Calculated properties

monoclinic Ga$_{2}$S$_{3}$ [Cm, #8], under uniaxial strain of +0.8% in the [001] direction
functional: PBEsol
electron effective mass: 0.30 m0

cubic Li$_{7}$Cu [Fm$\bar{3}$m, #225]
functional: SevenNet-0 (machine-learned potential)
lowest zone-centre optic mode frequency (negative when imaginary): 84.21 cm⁻¹